Computed values

[RPBE on r2SCAN geometries] monoclinic HfO2(-111), starting from the bare surface, with 2 F put in place of O at 10.7 per nm², recoil ejection of HfF2 from the surface, center-of-mass impulse on HfF2 along the outward normal, with its Hf atom 1.63 Å below the highest atom and 4 Hf-F bonds to the substrate, cell area 1.31 nm², T = 0 K (remark: not checked against measurements): frozen-fragment dissociation energy for loss of neutral HfF2 = 13.45 eV
[r2SCAN ΔSCF on r2SCAN+rVV10 geometries] bare, unpassivated amorphous Al2O3, Cl atom (in ClH2Si; bonded to Si) of reacted SiH2Cl2 (split into ClH2Si (on O) and Cl (on Al)), areal coverage of 0.90 per square nanometer (remark: not checked against measurements; one small patch, and a learned potential made the glass; other products may be lower): Cl 2p3/2 XPS chemical shift referenced to the Cl atom bonded to Si in the free SiH2Cl2 molecule = -0.49 eV, initial-state term of ΔEB(Cl 2p3/2) relative to Cl attached to Si in SiH2Cl2 gas = 0.39 eV, final-state term of ΔBE(Cl 2p3/2) vs. gas-phase SiH2Cl2 (reference Cl bonded to Si) = -0.88 eV
[PBEsol ΔSCF on r2SCAN+rVV10 geometries] NH-terminated TiN(111) (1 ML of NH on the sites of the next N layer), F atom (in ClF, which has no bond to the surface; bonded to Cl) of reacted ClF3 (split into ClF2 (on Ti) and F (on Ti)), areal coverage of 1.08 per square nanometer (remark: not checked against measurements; an idealized termination; other products may be lower; a charge-transfer final state, so the main line may lie higher): ΔEB(F 1s) + Φ(adsorbate-free surface), relative to the average over 3 F bonded to Cl in gaseous ClF3 = -6.70 eV
[G0W0@ωB97X-D3(BJ)//ωB97X-D3(BJ)] gaseous SnH2Me, name: dihydrido(methyl)tin (remark: not checked against measurements): binding energy of occupied level 1, counted from the highest, with levels of like energy grouped = 8.1 eV, binding energy of occupied level 2, counted from the highest, with levels of like energy grouped = 10.7 eV, binding energy of occupied level 3, counted from the highest, with levels of like energy grouped = 11.0 eV, binding energy of occupied level 4, counted from the highest, with levels of like energy grouped = 11.3 eV, binding energy of occupied level 5, counted from the highest, with levels of like energy grouped = 11.6 eV, binding energy of occupied level 6, counted from the highest, with levels of like energy grouped = 14.4 eV
[ωB97M-V/SMD//B3LYP-D4] OH⁻-mediated Ti–O bond scission in the TiO2 model cluster Ti(OH)2F-OTi(OH)3 in water, 1 M etchant, +3 explicit H2O, hydrolytic cleavage (remark: this method missed its lab check; includes the metal's uptake of water; the metal may hold too few waters; forms with a further bridge, which can be much lower, were left out): electronic energy of the pre-reaction complex with respect to the separated reactants = -150.7 kJ/mol, ΔE‡ for Ti–O cleavage relative to separated reactants = -112.4 kJ/mol
[LAK with a full core hole on r2SCAN geometries] amorphous Ga-Zn oxide (Ga:Zn = 5:1), O atom (neighbours Ga at 1.81 Å (which has 4 O), Ga at 1.93 Å (5 O), Ga at 1.95 Å (5 O)), defect-free, quenched sample 2, 1 eV broadening, energy scale calibrated to ZnO's measured peak (remark: such values missed their lab check; a learned potential made the glass): O K-edge XANES onset energy at σ = 0.25 Mb = 532.77 eV, absorption-weighted mean photon energy ⟨E⟩ at the O K edge from 528 to 548 eV = 538.98 eV, O K-edge XAS peak position (1st of 4 peaks) = 534.6 eV, energy position of oxygen K-edge XANES peak 2 of 4 = 537.9 eV, O K-edge absorption peak energy (3rd of 4 peaks) = 540.9 eV, location of the 4th of 4 maxima in the O K-edge absorption cross-section = 546.6 eV
[dielectric-dependent r2SCAN hybrid on r2SCAN geometries] Si [Fd-3m], beryllium impurity on a silicon site at a pure-edge Lomer dislocation, Burgers vector 1/2⟨110⟩, line along ⟨110⟩, glide plane (001), core structure: 5/7 ring, one defect per 15.4 Å of line (remark: the same calculation in r2SCAN missed its lab check; the crystal between the cell's cores is strongly sheared): segregation energy to the dislocation for charge state -2, sign chosen so that positive means attraction = 0.65 eV
[PBEsol on r2SCAN geometries] ZrB2 [P6/mmm], Ge diffusion by exchange with a vacancy, substitutional on the Zr site, paired with V_Zr (remark: not checked against measurements; may not be converged with the cell's size): vacancy–solute binding energy, positive for attraction = 0.63 eV
[r2SCAN] an extra Mo atom in amorphous Ru50Ti50, relaxed from the largest voids, mean over sites (remark: not checked against measurements; a learned potential made the glass): E_sol vs. bulk Mo = 0.93 eV
[rev-vdW-DF2] H_ad–Mn_Mo complex, free-standing 2H-phase MoTe2 single layer: charge state with the lowest formation energy at midgap EF = 0.00 e
[r2SCAN] zircon-type ZrSiO4, Pb incorporated on the Si sublattice (remark: this charge state isn't settled): shortest Pb–O bond length, q = +4 = 1.98 Å, Δr(Pb) from the lattice site, q = +4 = 1.55 Å, shortest Pb–O bond length, q = +3 = 1.94 Å, Δr(Pb) from the lattice site, q = +3 = 1.34 Å, shortest Pb–O bond length, q = 0 = 1.91 Å, Δr(Pb) from the lattice site, q = 0 = 0.43 Å
[r2SCAN+rVV10 on r2SCAN geometries] Ni interstitial in a-Al2SiO5, +1 charge state, Fermi level at the middle of the gap, averaged over supercells using the most stable site in each (remark: not checked against measurements; a learned potential made the glass): E_sol vs. bulk Ni = 1.43 eV, solution energy relative to a free Ni atom = -3.42 eV
[r2SCAN on r2SCAN+rVV10 geometries] silanol-terminated SiO2 (α-cristobalite, (101) face) with 4.9 single ≡Si–OH sites per nm², P atom (in a molecule with no bond to the surface; bonded to 3 C) of intact adsorbed PEt3, areal coverage of 0.61 per square nanometer: net Bader charge of the phosphorus atom in the ground state = 1.44 e, Bader atomic charge q(P) in the core-hole final state, hole charge counted = 0.31 e, ΔN_Bader of the adsorbate (core-hole state minus ground state, overestimates charge transfer) = 0.11
[harmonic transition-state theory on RPBE//rev-vdW-DF2] reaction Zr(CH3O)(MeCp)2(CH3)* + H* → Zr(MeCp)2(CH3)* + CH3OH* on Si-terminated ZrSi2(021) (axes c < a < b) (remark: only an estimate, as no saddle converged): log10 of the forward rate constant in s⁻¹ at 200 °C, per site at unit coverages = -8.9, log10 of the forward rate constant in s⁻¹ at 300 °C, per site at unit coverages = -5.1, log10 of the forward rate constant in s⁻¹ at 400 °C, per site at unit coverages = -2.5, log10 of the reverse reaction rate per site in s⁻¹ at unit coverages and 300 °C = 8.6
[r2SCAN] amorphous In-Ga oxide (In:Ga = 1:5), O atom (neighbours Ga at 1.79 Å (which has 4 O), In at 2.00 Å (4 O); 2.5 Å from the defect) at an O vacancy (charge +2; the missing O was bonded to 4 Ga; nearest metals Ga at 2.2 Å, Ga at 2.3 Å, Ga at 3.1 Å, Ga at 3.1 Å and Ga at 3.1 Å) (remark: such values missed their lab check; a learned potential made the glass; includes a lasting rearrangement of the glass): ¹⁷O C_Q = -6.26 MHz, electric field gradient asymmetry parameter = 0.70
[ωB97M-V//ωB97X-D3(BJ)] the gas-phase protolysis MoHCp(CO)3 + HCOOH → MoH(HCOO)(CO)3 + CpH (remark: this method missed its lab check on activation energies): enthalpy of the singlet transition state relative to the separated reactants at 298 K = 176.2 kJ/mol